First-principles data

## gaseous Mn(SiH3)(CO)5, name: pentacarbonyl(silyl)manganese
binary-encounter-Bethe (BEB) theory on G0W0 levels//ωB97X-D3(BJ) results
remark: not checked against measurements
peak electron-impact TICS: 22.7 Å²
electron energy at the ionization cross section maximum: 88 eV

## gaseous TeCl(SH), name: chloro(sulfanyl)tellurium
binary-encounter-Bethe (BEB) theory on G0W0 levels//ωB97X-D3(BJ) results
remark: this method missed its lab check
peak electron-impact TICS: 13.2 Å²

## gaseous Mg(SiMe3)2, name: bis(trimethylsilyl)magnesium
binary-encounter-Bethe (BEB) theory on G0W0 levels//ωB97X-D3(BJ) results
remark: this method missed its lab check
peak electron-impact TICS: 31.5 Å²

## gaseous SiF2(SH), name: difluoro(sulfanyl)silicon
binary-encounter-Bethe (BEB) theory on Hartree-Fock orbitals with an ωB97M-V threshold results
remark: this method missed its lab check
peak electron-impact TICS: 7.86 Å²